DFT results

Crystal & Case & Theory & Remark & Result \\
\hline
α-cristobalite SiO2(101) with 4.9 single silanols per nm² & reaction O-H* + SiH2(NMe2)2 → O-SiH2(NMe2)* + HNMe2 (first ligand exchange), 1.63 nm² cell & RPBE//r2SCAN+rVV10 & r2SCAN+rVV10 missed its lab check on barriers; other bonds change too; the saddle may be that of another motion & activation energy, greatest rise from a minimum to a saddle point 0.55 eV; barrier height measured from the separated reactants 0.61 eV; E$_a$,rev, largest minimum-to-saddle rise 1.33 eV; overall barrier E$_b$ (biggest climb from any state to a downstream state, up to and including desorption) 0.61 eV \\
clean Ge(100)-p(2×2) with buckled dimers & reaction Ti(OiPr)4 → Ti(OiPr)3* + OiPr* (dissociative adsorption), slab model with a 1.28 nm² lateral cell & HSE06-D3(BJ)//r2SCAN+rVV10 & r2SCAN+rVV10 missed its lab check on barriers; a lower path may exist; crowded by its periodic images & E$_a$ from the adsorbed state 0.19 eV; E$_{TS}$ − E(separated reactants) -1.83 eV; reverse barrier 0.19 eV; effective energy barrier (largest climb from any state to any later state on the path) 0.19 eV \\